WC predicts that rhombohedral BaCa$_{2}$Sc$_{4}$O$_{9}$ in R-3m, no. 166 (remark: doubtful: it includes the strain energy of another functional's geometry) has a formation energy from the elements of -3.5 eV/atom. r2SCAN+SOC predicts that tetragonal Ca$_{2}$MgAuN in P4/mmm, no. 123 has a formation energy from the elements of -0.8 eV/atom. B3PW91 gives trigonal ordered Cd$_{0.25}$Mg$_{0.5}$Zn$_{0.25}$S in P3m1, no. 156 (P3m1 ordered phase, 10% dissimilar pairs) (remark: doubtful: it includes the strain energy of another functional's geometry) a configurational energy relative to the ordered P3m1 structure containing 20% unlike pairs of 0.765 meV per atom. MS0 gives ZrS in P4/nmm a formation energy from the elements of -1.5 eV/atom. r²SCAN predicts that Al₂SSeTe in P1, #1 (ordered P1 structure with 62% unlike-atom pairs) has a computed bandgap of 2.0 eV. LDA gives orthorhombic C$_{14}$H$_{9}$I in Pnma, no. 62 (at 1.5 GPa) (remark: doubtful) a hole conductivity effective mass (directional harmonic mean) of 2.384 mₑ. rVV10 predicts that rhombohedral Nb$_{2}$CSe$_{2}$ in R-3m, no. 166 (initially R-3m) has a lowest Γ-point phonon frequency excluding acoustic modes (imaginary reported as negative) of 103.1 cm^-1. HSE predicts that orthorhombic Zr$_{3}$Se in Cmcm, no. 63 has an electronic DOS in a window of about ±0.2 eV centered on the Fermi energy of 0.369 states/eV per atom. rev-vdW-DF2 gives triclinic VI$_{5}$ in P-1, no. 2 (at 6 GPa) an a of 6.371 angstrom, a length of lattice vector b of 6.907 angstrom, a length of lattice vector c of 9.403 angstrom, a D$_{calc}$ of 6.627 g/cm3, an avg. NN distance r$_{NN}$ of 2.595 angstrom and an avg. NN distance at the V site (6 neighbors) of 2.622 angstrom. HSE predicts that orthorhombic ScRu$_{2}$BP in Cmcm, no. 63 (at the lattice parameters of YRu$_{2}$BP) has a computed bandgap of 0.0 eV. r2SCAN+rVV10 gives monoclinic SnPt$_{3}$S$_{8}$ in C2/m, no. 12 a computed bandgap of 1.2 eV. HSE06+BSE gives Na3ClBr2 in P-3m1 an E$_{B}$ of the lowest-lying direct exciton of 0.836 eV, an optical gap (lowest bright exciton) of 4.567 eV and a refractive index n at 589 nm with electron-hole interaction of 1.851. BEEF-vdW gives tetragonal Mn$_{2}$CoPd$_{9}$ in P4/mmm, no. 123 a volume per atom of 15 Å^3/atom. PET-OMat-S (machine-learned potential) predicts that V2Pt3Zn in P4/mmm (-0.8% biaxial strain in the (110) plane) has a volume per atom of 14 Å^3/atom. HSE06+BSE gives Mg7MnO8 in P4/mmm (+1% uniaxial strain along [110], other dimensions held) an E$_{B}$ of the lowest-lying direct exciton of 0.846 eV, an optical reflectance for 589 nm light of 7.799 % and an index of refraction n for 589 nm light of 1.775. HSE06+D3 predicts that C16H8F6O6S2 in P-1 (at 1.5 GPa) (remark: doubtful) has a hole conductivity effective mass (directional harmonic mean) of 2.313 mₑ.